trigonal AsGaSeSi (space group P3m1, No. 156) by r2SCAN+rVV10 => occupation n_4s per Ga atom 1.1, centre of gravity of the occupied Ga 4s states with respect to the top of the valence band -7.55 eV, occupation n_4p per Ga atom 1.8, occupation n_3p per Si atom 2.6, occupation n_4s per As atom 1.6, centre of gravity of the occupied As 4s states with respect to the top of the valence band -10.91 eV
trigonal CoF₆MgMn (space group P3̄1c, No. 163) by r2SCAN+U => occupation n_3d per Co atom 7.1, centre of gravity of the occupied Co 3d states with respect to the top of the valence band -2.52 eV, occupation n_3d per Mn atom 5.1, centre of gravity of the occupied Mn 3d states with respect to the top of the valence band -1.67 eV, occupation n_2p per F atom 5.8, centre of gravity of the occupied F 2p states with respect to the top of the valence band -4.36 eV